Relaxed structures from a DFT study of interstitial O near the interface of Al2O3 on GaN(0001)

They can include metastable forms and reference structures, such as a clean host or a free molecule. Learned potentials proposed many of the starting structures, and made any amorphous part.

A periodic cell (Al52Ga75H4N75O80, charge -2), relaxed in HSE06:
286
Lattice="11.4785 0 0 -0.4415 11.47 0 -0.3313 -0.3754 23.6772" pbc="T T T"
N 2.576 3.945 0.026
N 10.975 4.782 0.013
N 0.808 10.044 0.035
N 8.796 2.459 0.145
N 5.671 3.244 0.051
N 7.894 5.504 0.081
N 6.561 0.169 0.235
N 0.363 1.665 0.19
N 4.763 6.258 0.197
N 6.968 8.552 0.164
N 3.916 9.359 0.185
N 1.706 7.044 0.25
N 10.049 7.83 0.324
N 9.169 10.872 0.29
Ga 5.168 1.479 0.631
Ga 2.176 2.179 0.688
Ga 10.536 3.03 0.725
Ga 7.415 3.738 0.703
Ga 4.329 4.447 0.727
Ga 1.247 5.199 0.681
Ga 2.558 10.632 0.7
Ga 8.325 0.733 0.841
Ga 9.635 5.974 0.771
Ga 6.573 6.742 0.775
Ga 3.491 7.567 0.81
Ga 0.36 8.325 0.834
Ga 5.673 9.83 0.813
Ga 10.989 11.321 0.771
Ga 8.689 9.076 0.893
N 5.2 1.433 2.659
N 2.132 2.193 2.678
N 10.534 2.97 2.709
N 7.428 3.726 2.706
N 4.323 4.483 2.714
N 1.25 5.248 2.69
N 9.642 6.004 2.749
N 6.549 6.783 2.746
N 2.555 10.619 2.694
N 10.972 11.364 2.731
N 8.308 0.688 2.78
N 3.454 7.558 2.759
N 0.372 8.319 2.776
N 8.735 9.085 2.821
N 5.661 9.852 2.763
Ga 3.45 0.93 3.327
Ga 0.374 1.69 3.339
Ga 5.657 3.208 3.312
Ga 2.561 3.972 3.334
Ga 4.777 6.263 3.344
Ga 6.522 0.185 3.353
Ga 8.763 2.481 3.357
Ga 10.977 4.743 3.361
Ga 7.87 5.499 3.353
Ga 1.689 7.018 3.366
Ga 10.075 7.791 3.376
Ga 6.965 8.565 3.4
Ga 3.878 9.355 3.355
Ga 0.815 10.105 3.384
Ga 9.199 10.88 3.386
N 6.531 0.178 5.315
N 3.436 0.93 5.301
N 0.361 1.685 5.313
N 8.76 2.465 5.326
N 5.655 3.219 5.291
N 2.551 3.978 5.312
N 10.962 4.742 5.333
N 7.865 5.514 5.316
N 4.771 6.283 5.312
N 1.676 7.03 5.332
N 10.075 7.801 5.338
N 3.875 9.351 5.319
N 0.798 10.1 5.341
N 9.2 10.876 5.344
N 6.976 8.583 5.35
Ga 8.303 0.677 5.949
Ga 5.197 1.444 5.939
Ga 7.42 3.732 5.937
Ga 4.324 4.492 5.915
Ga 6.541 6.788 5.943
Ga 3.442 7.56 5.94
Ga 5.643 9.866 5.947
Ga -0.072 -0.089 5.985
Ga 2.116 2.197 5.963
Ga 10.527 2.958 5.97
Ga 1.239 5.252 5.981
Ga 9.629 6.016 5.956
Ga 0.359 8.313 5.972
Ga 8.759 9.086 5.963
Ga 2.555 10.625 5.966
N -0.063 -0.097 7.949
N 8.303 0.667 7.907
N 5.18 1.448 7.893
N 2.103 2.199 7.934
N 10.529 2.948 7.939
N 7.42 3.736 7.895
N 4.315 4.507 7.868
N 9.617 6.016 7.913
N 6.546 6.809 7.894
N 3.433 7.569 7.899
N 0.357 8.31 7.935
N 8.773 9.087 7.919
N 5.636 9.877 7.898
N 2.539 10.627 7.922
N 1.225 5.254 7.96
Ga 6.52 0.198 8.54
Ga 8.745 2.451 8.533
Ga 5.64 3.234 8.497
Ga 2.576 3.974 8.55
Ga 4.774 6.293 8.487
Ga 6.983 8.615 8.505
Ga 3.868 9.362 8.534
Ga 3.426 0.931 8.584
Ga 0.358 1.669 8.633
Ga 10.912 4.744 8.58
Ga 7.851 5.524 8.55
Ga 1.682 7.05 8.572
Ga 10.074 7.785 8.577
Ga 0.798 10.08 8.614
Ga 9.203 10.878 8.569
N 5.63 3.26 10.424
N 4.784 6.315 10.415
N 6.99 8.672 10.437
N 6.495 0.244 10.483
N 3.396 0.931 10.541
N 8.741 2.458 10.47
N 2.597 3.976 10.518
N 7.815 5.535 10.514
N 10.073 7.754 10.531
N 3.851 9.379 10.477
N 9.224 10.889 10.516
N 0.348 1.642 10.636
N 10.874 4.746 10.555
N 1.697 7.027 10.557
N 0.805 10.019 10.582
Ga 1.219 5.217 11.021
Ga 5.16 1.516 11.149
Ga 7.39 3.72 11.052
Ga 4.376 4.554 11.087
Ga 6.517 6.877 11.066
Ga 3.49 7.588 11.076
Ga 8.777 9.112 11.083
Ga 5.631 9.926 11.061
Ga 8.284 0.673 11.162
Ga 2.123 2.216 11.238
Ga 10.47 2.933 11.157
Ga 2.54 10.62 11.225
Ga 9.532 6.026 11.277
Ga 0.339 8.236 11.26
Ga -0.508 11.274 11.303
H 8.314 0.631 12.7
O 1.067 5.039 12.85
O 6.586 7.415 12.82
O 4.849 1.882 12.92
O 7.299 3.382 12.868
O 3.877 7.516 12.874
O 9.078 8.977 12.907
O 5.314 10.016 12.872
O 4.718 4.751 12.951
O 1.817 2.468 13.082
O 10.366 3.019 13.085
O 9.024 6.155 13.125
O -0.251 10.734 13.098
O 2.545 10.864 13.106
O 0.222 7.857 13.161
Al 8.14 7.699 13.668
Al 5.57 3.267 13.763
Al 0.464 3.615 13.826
Al 5.288 8.402 13.808
Al 8.686 2.913 13.906
Al 4.013 6.093 13.918
Al 0.814 6.386 13.966
Al 4.156 10.92 13.953
Al 10.56 9.225 14.081
Al 1.102 11.166 14.341
Al 2.751 2.39 14.614
O 8.634 1.336 14.748
O -0.325 5.241 14.829
O 2.418 6.198 14.759
O 6.953 8.653 14.837
Al 9.308 5.764 14.92
O 5.507 0.484 15.047
O 4.095 3.498 15.038
O 5.086 6.89 15.027
O 4.245 9.434 14.972
O 9.625 7.648 15.089
O 0.369 0.799 15.23
O 6.662 2.975 15.208
O 8.955 4.043 15.183
O 0.684 9.635 15.218
O 9.413 10.26 15.2
O 2.997 0.738 15.262
Al 10.094 0.51 15.437
O 1.297 3.156 15.402
Al 7.012 1.179 15.617
O 7.509 5.962 15.622
Al 7.939 9.662 15.944
Al 6.49 7.337 16.113
Al 7.444 4.235 16.286
Al 2.377 6.481 16.524
Al 4.497 0.835 16.564
O 7.274 11.127 16.576
Al 0.504 2.011 16.711
Al -0.232 5.074 16.656
Al 4.049 9.15 16.667
Al 4.278 3.923 16.766
O 0.69 6.513 16.845
O 2.56 8.212 16.806
O 10.24 1.411 16.918
Al 0.957 9.117 16.886
O 9.677 5.876 16.977
Al 9.604 7.659 17.041
O 7.936 8.284 17.056
O 6.156 1.446 17.22
O 5.878 4.559 17.295
O 5.305 8.033 17.342
O 3.821 2.33 17.407
O 3.177 5.194 17.395
O 10.742 8.972 17.404
O -0.224 3.554 17.462
O 3.988 10.73 17.468
O 8.439 3.862 17.792
Al 7.188 0.42 18.119
Al 9.659 2.605 18.108
O 1.257 1.452 18.279
O 1.54 9.862 18.43
Al 8.983 5.409 18.709
O 8.497 1.278 18.81
O 9.681 7.37 18.967
Al 5.939 4.695 19.109
Al 5.049 7.661 19.067
Al 10.249 9.301 19.127
Al 3.697 2.345 19.221
Al 1.521 -0.053 19.286
O 8.648 10.153 19.334
O 5.909 10.823 19.251
O 2.388 3.567 19.399
Al 2.879 5.301 19.446
O 4.634 5.984 19.39
O 1.633 6.619 19.406
O 3.72 8.786 19.403
Al 4.094 10.629 19.407
O -0.652 11.003 19.387
O 3.423 0.589 19.55
O 10.549 2.205 19.627
O 10.437 5.057 19.624
Al 9.844 0.514 19.689
O 5.171 3.236 19.66
O 7.483 5.323 19.7
Al 1.926 8.435 19.659
Al 0.774 2.675 19.763
Al -0.246 6.673 19.816
O 6.464 8.125 19.939
Al 7.096 9.711 19.88
O 0.126 8.495 20.064
O 1.309 10.782 21.032
O 1.558 1.731 21.116
O 0.63 3.927 21.187
O 3.093 5.069 21.31
O 3.963 10.584 21.303
O 9.357 0.608 21.447
O 6.833 1.985 21.447
O 3.805 2.294 21.502
O 2.061 8.394 21.51
Al 2.997 0.573 21.572
Al 5.44 2.949 21.636
O 8.918 3.878 21.584
Al 10.588 4.61 21.592
O 5.849 4.78 21.631
O 10.815 6.445 21.591
O 7.257 9.748 21.646
Al 2.278 3.417 21.747
Al 7.607 5.153 21.682
O 8.011 6.933 21.748
O 10.025 9.237 21.745
O 4.836 7.614 21.755
Al 0.506 9.407 21.758
Al 8.439 2.133 21.93
Al 6.615 8.071 21.891
Al 4.474 5.862 22.007
Al 3.64 8.981 21.99
Al 8.786 10.463 22.143
Al 9.608 7.541 22.179
H 0.092 1.295 22.845
H 6.262 -0.23 22.892
H 1.383 6.732 22.909
N 3.093 0.519 23.623

A periodic cell (Al52Ga75H4N75O80, charge +1, net moment 1 μB), relaxed in HSE06:
286
Lattice="11.4785 0 0 -0.4415 11.47 0 -0.3313 -0.3754 23.6772" pbc="T T T"
N 0.785 10.072 0.043
N 8.765 2.465 0.1
N 2.525 3.998 0.076
N 7.871 5.508 0.053
N 6.53 0.168 0.249
N 0.338 1.685 0.199
N 10.958 4.799 0.158
N 4.743 6.246 0.176
N 6.958 8.548 0.159
N 3.899 9.364 0.187
N 5.545 3.193 0.261
N 1.684 7.056 0.266
N 10.04 7.834 0.307
N 9.149 10.893 0.281
Ga 2.157 2.192 0.697
Ga 7.42 3.754 0.683
Ga 2.528 10.623 0.721
Ga 8.299 0.735 0.836
Ga 5.109 1.37 0.771
Ga 10.496 3.012 0.782
Ga 4.237 4.517 0.84
Ga 1.23 5.239 0.81
Ga 9.577 6.015 0.819
Ga 6.551 6.745 0.77
Ga 3.48 7.577 0.813
Ga 0.34 8.351 0.841
Ga 5.663 9.813 0.824
Ga 10.963 11.33 0.79
Ga 8.678 9.089 0.881
N 5.168 1.411 2.731
N 2.108 2.198 2.682
N 10.497 2.97 2.732
N 7.383 3.719 2.675
N 6.52 6.779 2.738
N 2.531 10.618 2.704
N 10.949 11.37 2.74
N 8.28 0.69 2.773
N 4.285 4.497 2.779
N 1.225 5.257 2.757
N 9.604 6.011 2.77
N 3.432 7.559 2.759
N 0.348 8.321 2.779
N 8.717 9.089 2.809
N 5.643 9.846 2.767
Ga 5.627 3.204 3.345
Ga 6.512 0.165 3.384
Ga 3.406 0.92 3.368
Ga 0.348 1.689 3.359
Ga 8.722 2.477 3.371
Ga 2.527 3.965 3.39
Ga 10.937 4.747 3.392
Ga 7.831 5.494 3.362
Ga 4.756 6.282 3.38
Ga 1.67 7.038 3.397
Ga 10.051 7.801 3.391
Ga 6.953 8.56 3.401
Ga 3.86 9.355 3.366
Ga 0.788 10.105 3.397
Ga 9.175 10.881 3.39
N 6.516 0.171 5.33
N 3.409 0.926 5.322
N 0.34 1.684 5.321
N 8.734 2.463 5.327
N 5.636 3.215 5.304
N 2.527 3.972 5.343
N 10.936 4.741 5.347
N 7.84 5.506 5.315
N 4.752 6.287 5.33
N 1.658 7.033 5.349
N 10.055 7.8 5.343
N 6.961 8.578 5.347
N 3.857 9.35 5.323
N 0.776 10.097 5.345
N 9.18 10.875 5.342
Ga 5.176 1.437 5.95
Ga 4.304 4.493 5.932
Ga 11.384 -0.091 5.993
Ga 8.286 0.675 5.962
Ga 2.09 2.191 5.99
Ga 10.502 2.956 5.981
Ga 7.399 3.73 5.955
Ga 1.214 5.255 5.999
Ga 9.602 6.017 5.965
Ga 6.524 6.788 5.955
Ga 3.422 7.563 5.959
Ga 0.336 8.315 5.987
Ga 8.738 9.088 5.97
Ga 5.626 9.858 5.957
Ga 2.533 10.618 5.98
N -0.075 -0.105 7.949
N 8.294 0.66 7.91
N 5.168 1.439 7.894
N 2.089 2.189 7.945
N 10.517 2.939 7.939
N 7.41 3.728 7.901
N 4.306 4.499 7.874
N 9.602 6.01 7.913
N 6.537 6.802 7.896
N 3.421 7.562 7.905
N 0.343 8.302 7.939
N 8.761 9.082 7.918
N 5.626 9.868 7.9
N 2.526 10.617 7.925
N 1.212 5.248 7.965
Ga 6.514 0.188 8.544
Ga 8.737 2.441 8.543
Ga 5.632 3.221 8.506
Ga 4.767 6.284 8.496
Ga 6.977 8.603 8.515
Ga 3.861 9.351 8.542
Ga 3.418 0.917 8.591
Ga 0.346 1.656 8.646
Ga 2.568 3.964 8.556
Ga 10.9 4.735 8.585
Ga 7.841 5.514 8.562
Ga 1.672 7.043 8.581
Ga 10.063 7.775 8.585
Ga 0.786 10.069 8.623
Ga 9.195 10.867 8.581
N 5.626 3.245 10.424
N 4.781 6.302 10.414
N 6.986 8.66 10.437
N 6.495 0.237 10.477
N 3.394 0.916 10.536
N 8.739 2.445 10.471
N 2.597 3.963 10.511
N 10.868 4.733 10.547
N 7.81 5.523 10.514
N 10.066 7.742 10.529
N 3.849 9.369 10.471
N 9.221 10.876 10.519
N 0.344 1.626 10.634
N 1.694 7.017 10.553
N 0.8 10.005 10.578
Ga 1.215 5.205 11.008
Ga 7.385 3.711 11.052
Ga 4.37 4.541 11.088
Ga 6.51 6.865 11.072
Ga 3.485 7.581 11.077
Ga 8.769 9.103 11.092
Ga 5.628 9.921 11.057
Ga 8.277 0.667 11.17
Ga 5.153 1.503 11.151
Ga 2.12 2.204 11.23
Ga 10.467 2.922 11.159
Ga 2.533 10.606 11.221
Ga 9.529 6.014 11.277
Ga 0.332 8.225 11.26
Ga -0.513 11.263 11.312
H 8.315 0.607 12.706
O 1.074 5.016 12.826
O 6.591 7.399 12.822
O 4.833 1.862 12.921
O 7.302 3.352 12.858
O 4.74 4.736 12.939
O 3.901 7.514 12.861
O 9.081 8.958 12.907
O 5.332 10.026 12.86
O 1.83 2.453 13.063
O 10.378 2.995 13.079
O 9.033 6.135 13.117
O 0.226 7.835 13.145
O -0.248 10.705 13.094
O 2.547 10.839 13.088
Al 8.146 7.676 13.665
Al 5.58 3.247 13.756
Al 0.486 3.591 13.803
Al 5.301 8.412 13.792
Al 8.694 2.892 13.894
Al 4.05 6.087 13.894
Al 0.839 6.368 13.933
Al 4.162 10.94 13.933
Al 10.567 9.196 14.076
Al 1.127 11.115 14.327
Al 2.786 2.364 14.579
O 8.654 1.316 14.744
O 2.446 6.175 14.712
O -0.289 5.223 14.815
O 6.965 8.641 14.83
Al 9.342 5.741 14.897
O 4.255 9.44 14.933
O 5.518 0.489 15.034
O 4.125 3.472 15.027
O 5.087 6.889 15.036
O 9.638 7.63 15.072
O 3.025 0.708 15.229
O 0.417 0.763 15.202
O 6.688 2.963 15.192
O 8.974 4.029 15.161
O 0.691 9.583 15.209
O 9.431 10.245 15.204
Al 10.14 0.495 15.377
O 1.322 3.136 15.379
Al 7.02 1.169 15.597
O 7.534 5.961 15.621
Al 7.946 9.657 15.928
Al 6.503 7.334 16.1
Al 7.462 4.232 16.248
Al 4.492 0.843 16.542
Al 2.454 6.487 16.457
Al -0.155 5.084 16.623
Al 4.084 9.156 16.616
O 7.247 11.105 16.557
Al 0.588 1.975 16.664
O 10.31 1.434 16.848
Al 4.304 3.89 16.757
O 0.761 6.537 16.811
O 2.617 8.204 16.785
O 9.734 5.848 16.927
Al 0.967 9.003 16.854
Al 9.599 7.625 16.991
O 7.956 8.283 17.055
O 6.147 1.463 17.208
O 5.905 4.536 17.277
O 5.339 8.067 17.33
O 3.757 2.324 17.372
O 3.249 5.223 17.362
O 10.749 8.897 17.399
O 4.018 10.722 17.434
O -0.089 3.56 17.49
O 8.486 3.843 17.746
Al 9.56 2.492 18.017
Al 7.144 0.386 18.079
O 1.459 1.411 18.181
O 1.525 9.786 18.423
Al 9.06 5.391 18.649
O 8.506 1.191 18.742
Al 3.03 2.244 19.048
O 9.682 7.255 18.972
Al 5.066 7.711 19.042
Al 5.902 4.745 19.055
Al 10.258 9.306 19.078
Al 1.525 -0.095 19.181
O 2.047 3.793 19.197
O -0.648 11.023 19.234
Al 2.911 5.344 19.33
Al 4.1 10.619 19.328
O 5.909 10.816 19.259
Al 0.27 3.535 19.397
O 10.685 5.017 19.402
O 4.644 6.046 19.365
O 1.65 6.665 19.421
O 3.732 8.809 19.431
O 8.681 10.124 19.397
O 3.364 0.459 19.492
O 10.534 2.244 19.519
O 4.851 3.363 19.595
O 7.535 5.262 19.646
Al 1.925 8.446 19.646
Al 9.877 0.519 19.66
Al -0.218 6.695 19.802
Al 7.105 9.714 19.889
O 6.469 8.13 19.954
O 0.087 8.516 20.08
O 2.758 2.137 21.053
O 1.103 11.072 21.096
O 6.955 2.183 21.211
Al 5.534 3.085 21.181
O 0.517 3.752 21.297
O 3.073 5.103 21.256
O 3.95 10.621 21.331
O 9.399 0.639 21.42
O 5.891 4.859 21.525
O 2.025 8.585 21.479
Al 3.077 0.444 21.589
O 9.014 3.942 21.595
Al 7.654 5.189 21.602
O 10.778 6.366 21.558
O 8.023 6.958 21.725
O 7.233 9.776 21.659
Al 2.221 3.622 21.831
O 4.817 7.626 21.766
O 10.026 9.263 21.773
Al 0.46 9.533 21.756
Al 8.502 2.184 21.881
Al 6.61 8.081 21.887
Al 10.631 4.599 21.96
Al 4.479 5.867 21.979
Al 3.645 8.996 21.993
Al 8.774 10.486 22.129
Al 9.621 7.552 22.157
O 4.625 2.708 22.612
H 6.192 -0.231 22.906
H -0.013 1.289 22.857
H 1.35 6.714 22.924
N 3.076 0.518 23.632

A periodic cell (Al52Ga75H4N75O80, charge -1, net moment 1 μB), relaxed in HSE06:
286
Lattice="11.4785 0 0 -0.4415 11.47 0 -0.3313 -0.3754 23.6772" pbc="T T T"
N 2.548 3.985 0.04
N 0.786 10.069 0.045
N 8.779 2.481 0.094
N 7.88 5.522 0.076
N 6.57 0.153 0.199
N 0.337 1.695 0.201
N 10.974 4.819 0.187
N 4.739 6.26 0.17
N 6.954 8.555 0.156
N 3.902 9.362 0.188
N 1.689 7.06 0.267
N 10.037 7.847 0.296
N 9.159 10.9 0.279
Ga 5.137 1.444 0.399
N 5.668 3.278 0.495
Ga 2.165 2.18 0.704
Ga 2.533 10.627 0.732
Ga 8.307 0.747 0.836
Ga 10.511 3.02 0.79
Ga 7.496 3.787 0.77
Ga 4.256 4.525 0.816
Ga 1.259 5.241 0.814
Ga 9.583 6.04 0.837
Ga 6.549 6.754 0.777
Ga 3.486 7.585 0.821
Ga 0.339 8.356 0.837
Ga 5.662 9.834 0.823
Ga 10.973 11.336 0.792
Ga 8.674 9.1 0.882
N 5.192 1.431 2.653
N 2.116 2.213 2.685
N 10.517 2.98 2.738
N 7.439 3.745 2.742
N 6.531 6.792 2.745
N 2.539 10.62 2.711
N 10.958 11.379 2.741
N 8.297 0.706 2.77
N 4.294 4.51 2.766
N 1.243 5.266 2.757
N 9.62 6.032 2.783
N 3.443 7.569 2.764
N 0.356 8.332 2.777
N 8.724 9.1 2.809
N 5.652 9.859 2.763
Ga 6.5 0.204 3.35
Ga 3.457 0.941 3.318
Ga 5.642 3.191 3.306
Ga 0.368 1.697 3.365
Ga 8.75 2.48 3.399
Ga 2.545 3.972 3.392
Ga 10.952 4.76 3.395
Ga 7.848 5.522 3.393
Ga 4.766 6.288 3.383
Ga 1.68 7.051 3.4
Ga 10.063 7.82 3.401
Ga 6.956 8.579 3.405
Ga 3.871 9.368 3.369
Ga 0.802 10.118 3.401
Ga 9.182 10.894 3.392
N 6.526 0.184 5.315
N 3.424 0.939 5.301
N 0.351 1.694 5.325
N 8.75 2.47 5.347
N 5.647 3.229 5.291
N 2.538 3.984 5.344
N 7.852 5.527 5.337
N 4.762 6.298 5.332
N 3.868 9.359 5.326
N 0.785 10.109 5.349
N 9.189 10.885 5.344
N 10.947 4.753 5.351
N 1.666 7.045 5.35
N 10.066 7.814 5.351
N 6.97 8.591 5.35
Ga 5.188 1.45 5.935
Ga 4.321 4.498 5.928
Ga -0.085 -0.081 5.994
Ga 8.29 0.68 5.963
Ga 2.109 2.196 5.98
Ga 10.518 2.965 5.989
Ga 7.405 3.739 5.95
Ga 1.228 5.264 6
Ga 9.617 6.03 5.974
Ga 6.532 6.804 5.963
Ga 3.433 7.574 5.96
Ga 0.349 8.327 5.991
Ga 8.747 9.098 5.974
Ga 5.636 9.877 5.952
Ga 2.547 10.637 5.97
N 8.296 0.671 7.914
N 5.174 1.452 7.89
N 2.095 2.201 7.942
N 10.522 2.953 7.948
N 7.414 3.742 7.902
N 4.311 4.512 7.874
N 9.609 6.024 7.922
N 6.54 6.817 7.904
N 3.425 7.576 7.909
N 0.348 8.316 7.944
N 8.765 9.094 7.924
N 5.631 9.883 7.9
N 2.532 10.632 7.922
N -0.073 -0.092 7.952
N 1.216 5.261 7.97
Ga 6.512 0.204 8.542
Ga 8.737 2.455 8.538
Ga 5.633 3.235 8.499
Ga 4.767 6.299 8.491
Ga 6.976 8.622 8.512
Ga 3.863 9.37 8.536
Ga 3.422 0.934 8.584
Ga 0.351 1.672 8.64
Ga 2.57 3.977 8.55
Ga 10.903 4.75 8.586
Ga 7.843 5.529 8.557
Ga 1.674 7.058 8.58
Ga 10.066 7.792 8.585
Ga 0.792 10.086 8.615
Ga 9.195 10.883 8.577
N 5.626 3.259 10.423
N 4.779 6.316 10.414
N 6.986 8.674 10.44
N 6.491 0.249 10.485
N 3.393 0.931 10.538
N 8.737 2.46 10.472
N 2.594 3.975 10.514
N 7.811 5.536 10.515
N 10.067 7.756 10.536
N 3.85 9.382 10.474
N 9.218 10.891 10.521
N 0.344 1.641 10.637
N 10.868 4.746 10.555
N 1.692 7.029 10.561
N 0.801 10.02 10.579
Ga 7.385 3.722 11.048
Ga 1.216 5.215 11.009
Ga 5.154 1.516 11.147
Ga 4.372 4.554 11.077
Ga 6.511 6.876 11.061
Ga 3.487 7.591 11.071
Ga 8.771 9.114 11.084
Ga 5.629 9.93 11.055
Ga 8.279 0.677 11.162
Ga 2.122 2.216 11.23
Ga 10.466 2.932 11.152
Ga 2.537 10.619 11.213
Ga 9.529 6.025 11.272
Ga 0.335 8.239 11.255
Ga -0.512 11.273 11.298
H 8.313 0.64 12.702
O 1.061 5.023 12.834
O 6.587 7.401 12.818
O 4.833 1.887 12.917
O 7.296 3.377 12.864
O 4.726 4.752 12.935
O 3.885 7.519 12.864
O 9.074 8.971 12.908
O 5.328 10.018 12.867
O 1.823 2.464 13.074
O 10.368 3.001 13.083
O 9.026 6.143 13.126
O -0.253 10.716 13.088
O 2.548 10.848 13.094
O 0.216 7.851 13.156
Al 5.568 3.27 13.749
Al 8.142 7.685 13.656
Al 0.473 3.595 13.808
Al 5.293 8.399 13.79
Al 8.686 2.9 13.891
Al 4.021 6.09 13.897
Al 0.812 6.372 13.938
Al 4.158 10.914 13.94
Al 10.561 9.212 14.069
Al 1.116 11.147 14.316
Al 2.772 2.384 14.596
O 2.418 6.194 14.723
O 8.633 1.33 14.755
O -0.315 5.227 14.82
O 6.959 8.633 14.829
Al 9.316 5.747 14.913
O 5.481 0.492 15.039
O 4.105 3.508 15.022
O 5.08 6.882 15.024
O 4.254 9.425 14.951
O 9.624 7.638 15.084
O 2.987 0.726 15.244
O 0.39 0.792 15.177
O 6.658 2.967 15.199
O 8.955 4.027 15.172
O 0.68 9.629 15.217
O 9.419 10.251 15.2
Al 10.12 0.502 15.375
O 1.304 3.15 15.394
Al 6.989 1.172 15.595
O 7.504 5.947 15.634
Al 7.938 9.652 15.923
Al 6.488 7.329 16.097
Al 7.439 4.223 16.265
Al 2.408 6.492 16.472
O 7.221 11.098 16.536
Al 4.462 0.842 16.562
Al -0.203 5.057 16.634
Al 4.062 9.14 16.638
Al 0.58 1.958 16.674
Al 4.288 3.904 16.759
O 2.564 8.218 16.776
O 10.306 1.393 16.867
O 9.693 5.851 16.926
O 0.735 6.472 16.858
Al 0.966 9.103 16.873
Al 9.594 7.633 17.015
O 7.943 8.287 17.057
O 6.129 1.453 17.214
O 5.893 4.503 17.314
O 5.317 8.029 17.328
O 3.728 2.341 17.354
O 3.268 5.261 17.361
O 10.753 8.915 17.41
O 4.002 10.714 17.439
O -0.156 3.524 17.484
O 8.466 3.839 17.758
Al 9.562 2.494 18.01
Al 7.139 0.374 18.07
O 1.461 1.401 18.182
O 1.532 9.835 18.443
O 8.51 1.176 18.711
Al 9.017 5.391 18.668
O 9.656 7.266 18.967
Al 5.061 7.667 19.047
Al 3.012 2.28 19.065
O 1.996 3.837 19.134
Al 5.869 4.66 19.105
Al 10.274 9.341 19.095
O 5.918 10.791 19.241
Al 1.553 -0.057 19.264
Al 2.888 5.353 19.329
O -0.633 11.046 19.295
Al 0.237 3.555 19.407
O 10.663 5.04 19.359
O 4.644 6.001 19.41
O 1.642 6.673 19.418
O 3.716 8.762 19.367
O 8.683 10.13 19.369
Al 4.1 10.596 19.359
O 3.436 0.511 19.515
O 10.508 2.258 19.536
O 4.774 3.297 19.603
Al 1.923 8.452 19.647
Al 9.867 0.529 19.662
O 7.486 5.233 19.683
Al -0.229 6.706 19.783
O 6.466 8.115 19.943
Al 7.115 9.693 19.872
O 0.092 8.522 20.061
O 2.483 2.152 20.966
O 7.116 2.344 21.021
O 1.207 11.052 21.102
Al 5.506 2.825 21.153
O 0.451 3.835 21.28
O 3.038 5.083 21.257
O 3.97 10.504 21.269
O 9.4 0.638 21.424
O 10.764 6.401 21.542
O 2.018 8.527 21.486
Al 3.259 0.576 21.577
O 9.036 3.986 21.635
O 5.809 4.671 21.601
Al 7.589 5.113 21.634
O 7.261 9.749 21.641
O 7.99 6.913 21.731
Al 2.122 3.633 21.797
O 4.819 7.578 21.751
O 10.03 9.264 21.755
Al 0.5 9.553 21.765
Al 8.553 2.219 21.873
Al 6.602 8.065 21.885
Al 10.611 4.666 22.007
Al 4.469 5.815 21.97
Al 3.636 8.95 22
O 4.705 1.623 22.068
Al 9.587 7.559 22.145
Al 8.785 10.486 22.131
H 6.298 -0.307 22.861
H 0.008 1.293 22.859
H 1.365 6.729 22.925
N 3.017 0.492 23.659
